First-principles data

crystal, space group, system, lab value, functional, result
ordered Hf₀.₅Zr₀.₅Br₄, P2, -, -, optB88-vdW, calculated maximum gap around the Fermi energy 2.680 eV; calculated E_gap (HOMO-LUMO) 2.680 eV
β-FeB, Pnma, "(010) surface, 8.8 Å film", FeB (Pnma): work function 3.6 eV, PBE, WF 4.85 eV
SnS₂ (tin disulfide), I4₁/amd, "P_S defect, 1-in-16 replacement", -, r2SCAN, total magnetic moment per cell 1 Bohr magnetons; maximum spin magnetic moment on a single atom 0.318 Bohr magnetons
intermetallic MnFe₅, C2/m, -, -, SevenNet-0 (machine-learned potential), lowest zone-center optical phonon frequency (negative if imaginary) 80.67 cm^-1